DFT results

Q: What does DFT (PBEsol) give for F on C's site in C (Fd-3m) (charge +2, 1 unpaired electron) (remark: from a small supercell, whose images affect the defect strongly; rough, as it relaxed to another structure than r2SCAN's; that move may be an artifact of one k-point)?
A: The F–C distance to the 3 nearest C neighbors is 1.79 angstrom and the distance between F and its 4th closest C neighbour is 1.85 angstrom.